Computed values

[r2SCAN+rVV10] (001)-oriented polar orthorhombic Hf0.5Zr0.5O2 (space group Pca2_1) between short-circuited oxygen-terminated RuO2(100) electrodes, 8 cation planes thick, ordered alloy, rutile RuO2 strained to fit the film, abrupt single-domain model, polarization counted from cubic fluorite, with 1/2 O added for each outermost cation at its top interface, polarized away from the top interface, at the interface that the polarization points toward (remark: not checked against measurements; the film became distorted at an interface; the film reconstructed here): surface density of contacts between the film's O and the electrode's Ru = 7.6 per nm², d_min(O_film–Ru_electrode) = 1.84 Å, ⟨d⟩ of O(film)–Ru(electrode) contacts = 2.00 Å, surface density of contacts between the film's Hf and the electrode's O = 5.0 per nm², d_min(Hf_film–O_electrode) = 2.03 Å, ⟨d⟩ of Hf(film)–O(electrode) contacts = 2.11 Å
[r2SCAN+rVV10] a shorted capacitor of polar (Pca21) HfO2 (111) between Ru(0001) electrodes, 6 cation planes thick, hcp Ru strained to fit the film, abrupt single-domain model, polarization counted from cubic fluorite, with 1/2 O removed for each outermost cation at its top interface, polarized toward the top interface, at the interface that the polarization points away from (remark: not checked against measurements): surface density of contacts between the film's O and the electrode's Ru = 11.1 per nm², d_min(O_film–Ru_electrode) = 1.98 Å, ⟨d⟩ of O(film)–Ru(electrode) contacts = 2.21 Å, surface density of contacts between the film's Hf and the electrode's Ru = 33.4 per nm², d_min(Hf_film–Ru_electrode) = 2.95 Å, ⟨d⟩ of Hf(film)–Ru(electrode) contacts = 3.43 Å